First-principles data

formula  space group  system  theory  remark  result
Ge (Fd-3m) with Cd on 3.12% of the Ge sites (1.4×10²¹ cm⁻³)  -  periodic array of neutral dopants, at the undoped r2SCAN lattice, no spin-orbit coupling, conduction band edge taken at L  TASK on r2SCAN geometries  not checked against measurements  energy separation of the Γ valley from the lowest conduction band minimum in the undoped crystal -0.077 eV; Gamma-valley energy shift with respect to the CB edge due to doping 0.022 eV; E_Δ − E_CBM (undoped, valley at k = 0.81 k_X) 0.439 eV; change in E_valley − E_c on doping for the conduction valley at k = 0.81 ΓX -0.011 eV
wurtzite ZnO  -  P substitutional on O, net spin 1 μB at charge 0 and 0 μB at charge -1  DD-r2SCAN  from an extrapolated curve; such barriers missed their lab check, and real ones can be far lower  classical barrier for hole capture at charge state -1 (configuration-coordinate diagram) 1.05 eV
pristine hexagonal La2O3(0001)  -  intact adsorbed Mo(CO)6, coverage 0.83 per nm²  r2SCAN on r2SCAN+rVV10 geometries  a bond of the surface opens  ΔE_vac (adsorbate-covered minus adsorbate-free surface) 0.96 eV
monoclinic ZrO2  P21/c  complex of a C substitutional on O and a Sr substitutional on Zr, charge -1, spin 1/2, on the O site with 3 Zr at a mean 2.09 Å, about C1 symmetry, nucleus: Zr with 7 O at 2.05 to 2.27 Å, 3.13 Å from the atom with the most spin  PBEsol on HSE06 geometries  the isotropic part is numerically unsure by about 3 MHz; the isotropic part lacks core polarization  isotropic hyperfine parameter a for zirconium-91 -18.1 MHz
individual Al adatom on Cu(100) at +3% (tensile) in-plane biaxial strain  -  -  transition-state theory on r2SCAN+rVV10  not checked against measurements  k_hop per path along the easiest direction (T = 25 °C) 390 s⁻¹; k_hop per path along the easiest direction (T = 100 °C) 44000 s⁻¹; k_hop per path along the easiest direction (T = 250 °C) 9.8e+06 s⁻¹; k_hop per path along the easiest direction (T = 400 °C) 2e+08 s⁻¹
the aqueous cleavage of the Si-C bond of SiF3-CF3 (a cluster model of a low-k film, as made or after a plasma) by HF  -  3 further explicit waters, etchant at 1 mol/L, associative path  LC-ωPBE-D3(BJ)/SMD//B3LYP-D4  this method missed its lab check; the change with temperature is unreliable  log10 of the Eyring rate constant per bond (s⁻¹) at 80 °C and 1 M etchant -5.8
AlZr3  Pm-3m  randomly located zirconium vacancy defects (V_Zr), 5.8 per 100 lattice sites, or 8% of the Zr sites  GGA-PBEsol  -  typical nearest-neighbour Al–Al separation 4.16 angstrom; typical shortest Al–Zr distance for each Al atom 2.97 angstrom; typical nearest-neighbour Zr–Zr separation 2.97 angstrom
free-standing (010) slab of polar orthorhombic (Pca21) ZrO2 with 6 cation layers  -  polar axis c, 2×1 cell, bare, doped with 2 La for Zr and 1 O vacancy per 54 Å² cell, dopants in the outermost cation layer  PBEsol on r2SCAN+rVV10 geometries  the same calculation in r2SCAN+rVV10 missed its lab check; includes a lasting rearrangement of the host; the doped film is only metastable with the dopants in the middle  E_seg vs. slab center (negative favors segregation) -0.404 eV per La
monoclinic ZrO2 (P21/c) with Mg on 3.12% of its metal sites, 1.56% of its O sites vacant as charge compensation and an extra 1.56% vacant without it  -  stress-free, one quasi-random Zr31MgO62 cell  r²SCAN  not checked against measurements  computed bandgap (counting any defect levels) 1.79 eV
(101) surface of α-cristobalite SiO2 with 4.9 Q³ silanols/nm²  -  band of the Si-O stretch of OH bonded to Si (one mode per cell) at the reacting site after the step O-MoCl4* + H2S → O-MoCl3(SH)* + HCl (earlier: MoCl5 binds at O-H and loses Cl as HCl), 1.6 nm² cell  r2SCAN+rVV10  such values missed their lab check in r2SCAN+rVV10; the product may have lower forms  harmonic wavenumber 905 cm⁻¹; harmonic wavenumber with deuterium substituted for hydrogen 919 cm⁻¹
Ir(111), with a quarter layer of O in fcc hollows (2×2)  -  O atom (in CO; bonded to C; one of 2 alike) of reacted Cr(CO)6 (split into C4CrO4 (on Ir), CO2 (with O from the slab, with no bond to the surface) and CO (on Ir)), coverage 0.98 per nm²  r2SCAN+rVV10  other products may be lower  oxygen–carbon bond length 1.15 angstrom; height h above the top non-H atom of the adsorbate-free slab 1.9 angstrom
C diffusion along the coincidence interface of Ru(0001) with Si-terminated 3C-SiC(111)  -  matched at 4:3 surface cells, rotated by 30°, SiC strained by 1.4% and 1.4%  GGA-PBEsol  the same calculation in r2SCAN missed its lab check; an idealized interface  C_i migration barrier, [2-1-10] direction 1.46 eV; C_i migration barrier, [01-10] direction 1.46 eV
AlMo3  Pm-3n  Ru substitutional on Mo  RPBE on r2SCAN geometries  not checked against measurements  solution energy of Ru relative to bulk Ru and bulk Mo 0.13 eV
V2N  P-31m  Pt migration by the vacancy mechanism, on V's site, paired with a vacancy of V  optB86b-vdW on r2SCAN geometries  not checked against measurements  impurity–vacancy binding energy (positive if attractive) 0.54 eV
ZnTe  F-43m  Cl on Te's site next to interstitial H, charge 0, C2v symmetry, local vibrational mode: the 4th highest of 4  r²SCAN  -  harmonic wavenumber 222 cm⁻¹; harmonic wavenumber with ³⁷Cl in place of ³⁵Cl at the defect's Cl 218 cm⁻¹
CF2C(O)CC(CF3)O* → CF3C(O)CC(CF)O* + F* on Al/Cu-terminated θ-CuAl2(101)  -  -  rev-vdW-DF2  the surface itself rearranges  C-F bond length in the transition state (breaking bond) 1.69 angstrom; abs(ν_imag) at the TS, rigid slab 186 cm⁻¹; total net Bader charge of the adsorbed species in the TS geometry -2.59 e; zero-point energy contribution to the forward activation barrier -0.06 eV
single adatom of Co at a step of type A (square microfacet) on Au(111)  -  -  transition-state theory on r2SCAN+rVV10  this method missed its lab check on barriers  step-down hop rate per path at 25 °C 120000 s⁻¹; step-down hop rate per path at 100 °C 3.6e+06 s⁻¹; step-down hop rate per path at 250 °C 1.8e+08 s⁻¹; step-down hop rate per path at 400 °C 1.6e+09 s⁻¹
ZnO (P63mc) with V on 6.25% of the Zn sites (2.6×10²¹ cm⁻³)  -  periodic array of neutral dopants, at the undoped r2SCAN lattice, no spin-orbit coupling  LAK on r2SCAN geometries  not checked against measurements  magnetic moment per dopant atom 2.05 μB; local spin moment m_V 1.86 μB; magnetic moment on the neighbours of V 0.03 μB
Ni at the coincidence interface of Cu(111) with two sheets of graphene  -  one solute atom per 0.66 nm², matched at 12:13 surface cells, rotated by 16.1°, graphene strained by -1.5% and -1.5%  RPBE+D4  the same calculation in r2SCAN missed its lab check; an idealized interface, with no sites tried inside the graphene  ΔW_sep per solute atom (Rice-Wang), solute on the Cu fracture surface, negative for embrittlement 0.00 eV
AlCo  Pm-3m  in uniaxial strain normal to (110), lateral lattice held  r²SCAN  run without spin, though a magnetic state lies lower at the highest stress  min. phonon freq. (12% tensile strain, small-supercell q-points, excl. Γ acoustic modes, imaginary if < 0) 3.69 THz
Si22C22O33H66 model of organosilicate glass (SiCOH) with a methyl-to-silicon ratio of 1  -  reaction Si-CH3 + H2S → Si-SH + CH4 of one molecule with one Si-CH3 bond, at the bond with the lowest transition state found  rev-vdW-DF2 on r2SCAN+rVV10 geometries  barely checked against measurements; the glass is a bond-switching model; probably about 0.2 eV too low, to judge by coupled cluster on molecules  energy barrier relative to the most stable pre-reaction complex at the bond 2.12 eV
GaEt3 adsorbed on bare β-Si3N4(0001)  -  coverage 0.67 per nm², reacted: split into GaC2H5 (on N) and 2 × C2H5 (on Si), 2 Ga-C bonds opened  r2SCAN+rVV10  not checked against measurements; the surface is metastable, as it has a lower form; other products may be lower  reaction energy for chemisorption from the gas, with reaction at the surface (negative = exothermic) -5.75 eV
amorphous multicomponent oxide with In, Ga and Zn cations in a mole ratio of 1:3:2  -  hydroxyl's O at interstitial H (charge +1)  LAK with a full core hole on r2SCAN geometries  such values missed their lab check; a learned potential made the glass; some sites include a lasting rearrangement of the glass  standard deviation (1σ) of the O K-edge absorption centroid shift over 35 sites 0.26 eV; shift of the O K-edge absorption centroid relative to the same atom without the defect, mean over the 3 sites bonded to 2 Ga 0.81 eV; mean O K-edge XAS centroid shift for the 5 sites bonded to 1 Ga and 1 Zn, relative to the same atom in the defect-free structure 0.86 eV; mean O K-edge XAS centroid shift for the 3 sites bonded to 1 Ga and 2 Zn, relative to the same atom in the defect-free structure 1.11 eV; mean O K-edge XAS centroid shift for the 6 sites bonded to 1 In and 1 Ga, relative to the same atom in the defect-free structure 0.99 eV; per-atom defect-induced shift of the O K-edge centroid, averaged over the 4 O sites coordinated by 1 In, 1 Ga and 1 Zn 0.75 eV
TiO2 (anatase, clean (101) surface)  -  reaction ZnEt* → Zn* + Et* (further dissociation; following ZnEt2 → ZnEt* + Et*; the grafted Zn is bonded to two O of the surface), 1.16 nm² cell  ωB97M-V//r2SCAN+rVV10  not checked against measurements; a lower path may exist  activation energy E_a 1.29 eV; reverse activation barrier E_a(rev) 0.03 eV
amorphous multicomponent oxide with In, Ga and Zn cations in a mole ratio of 2:1:2  -  O atom (neighbours Zn at 1.92 Å (which has 4 O), Zn at 2.00 Å (4 O), In at 2.05 Å (6 O)), defect-free, quenched sample 7, 1 eV broadening, energy scale calibrated to ZnO's measured peak  r2SCAN with half a core hole  such values missed their lab check; a learned potential made the glass  X-ray absorption onset E_onset at the O K edge (0.25 Mb criterion) 530.84 eV; absorption-weighted mean photon energy ⟨E⟩ at the O K edge from 528 to 548 eV 538.76 eV; position of the 1st of 4 absorption peaks at the O K edge 532.5 eV; energy position of oxygen K-edge XANES peak 2 of 4 535.4 eV; oxygen K-edge NEXAFS peak position (3rd peak out of 4) 539.4 eV; location of the 4th of 4 maxima in the O K-edge absorption cross-section 544.9 eV
a single Y adatom on Pd(100)  -  -  GGA-PBEsol  -  nearest-neighbour distance to Pd at the preferred adsorption site 2.61 angstrom; perpendicular height over the clean surface's highest atom, in the most favorable site 1.75 angstrom; Bader charge at the preferred adsorption site 1.47 e; magnitude of the Hirshfeld atomic spin population N↑ − N↓ of the adatom at the minimum-energy site 0.00 μB
In-Zn-O in the amorphous phase (In:Zn at. ratio 1:2)  -  Zn atom (bonded to 4 O; 3.42 Å from the defect) (the lower in coupling of 2 such) at an O vacancy holding one H (charge -1; as H on metal; the missing O was bonded to 4 Zn; nearest metals Zn at 1.8 Å, Zn at 1.8 Å, Zn at 2.0 Å, Zn at 2.1 Å and Zn at 2.9 Å)  LAK on r2SCAN geometries  such values missed their lab check; a learned potential made the glass; it may ionize in a larger cell; metals trap two of the electrons, and in HSE06 such forms are almost never as stable as charge +1  ⁶⁷Zn NQCC (C_Q) -22.4 MHz
near-interface V_Ga at HfO2/GaN(0001)  -  3.5 Å into the GaN from interface 1, the Ga face, (0001), of GaN against HfO2, at a site bonded to 4 N  HSE  one site in one model; the defect moves or rebonds away from this site; includes a wider rearrangement of the stack; this method missed its lab check  Fermi level above the amorphous HfO2 VBM at which charge states +2 and -2 have equal formation energy 2.76 eV; (+2/-2) charge transition level below the CBM of amorphous HfO2 2.80 eV
the aqueous cleavage of the Ti-N bond of Ti(OOH)(OH)2-NHTi(OH)3 (a cluster model of titanium nitride in peroxide) by F⁻  -  3 further explicit waters, etchant at 1 mol/L, a path on which the metal first binds the new group  ωB97M-V/SMD//B3LYP-D4  this method missed its lab check; the metal has fewer neighbors than in many solids, so may react far more easily than its film; the metal may hold too few waters; ωB97M-V's barriers on metals are below measured ones; forms with a further bridge, which can be much lower, were left out  largest free energy barrier at 25 °C measured from the reactants or any preceding minimum 21.1 kJ mol⁻¹; log10 of the Eyring rate constant per bond (s⁻¹) at 25 °C and 1 M etchant 9.1
antipolar Pbca phase of Hf0.5Zr0.5O2 with Pr substituted on 6.25% of the cation sites and 1.56% of the O sites vacant for charge compensation  -  stress-free, one quasi-random Hf15Zr15Pr2O63 cell  DFT-LDA  not checked against measurements  energy relative to the polar orthorhombic Pca2_1 phase -10.1 meV per formula unit
oxygen vacancy in amorphous In–Ga–Zn–O (In:Ga:Zn = 5:1:6)  -  mean over sites  HSE06 (relaxed in HSE06) + transition-state theory with r2SCAN prefactors  a learned potential made the glass; not checked against measurements; leaves out hops that are too fast for the theory, which lowers the mean  log₁₀ Γ_v (Γ_v in s⁻¹), minimum-barrier vacancy hop, charge +2, T = 250 °C 7.8; log₁₀ Γ_v (Γ_v in s⁻¹), minimum-barrier vacancy hop, charge +2, T = 400 °C 8.9
breakdown of SiF3N(CH3)2 already adsorbed on Si/Ti-terminated Ti5Si3(0001) into N(CH3)2* and SiF3*  -  -  rev-vdW-DF2  not checked against measurements; the program warned about an electronic state  energy of reaction with all species adsorbed separately -0.64 eV